DFT results

formula & symmetry & method & reflectance dip wavelength [nm] & minimum reflectance of the dip [%] \\
\hline
Sc5GaGe2 (scandium gallium germanide) & I4/mcm & r2SCAN meta-GGA & 520 & 39 \\
MgScHf2N4 & Imma & r2SCAN meta-GGA & 600 & 2 \\
Co6AlGe (cobalt aluminum germanide) & P4/mmm & r2SCAN meta-GGA & 550 & 50 \\
Ca2GaAl intermetallic & P4/mmm & r2SCAN meta-GGA & 520 & 49 \\
Y3PdIn3Si2 & P-62m & r2SCAN meta-GGA & 540 & 46 \\
Ti2Mo2Rh intermetallic & I4/mmm & r2SCAN meta-GGA & 400 & 55 \\
V3Cr & R-3m & r2SCAN meta-GGA & 390 & 55 \\
Ba2Mg3Al intermetallic & R-3m & r2SCAN meta-GGA & 440 & 50 \\
YV2Ru2 intermetallic & I4/mmm & r2SCAN meta-GGA & 630 & 49 \\
Ru2NbIn intermetallic & P4/mmm & r2SCAN meta-GGA & 430 & 52 \\
SrAlGe3 (strontium aluminum germanide) & I4mm & r2SCAN meta-GGA & 630 & 47 \\
ZrRuAl3 intermetallic & Pm-3m & r2SCAN meta-GGA & 520 & 45 \\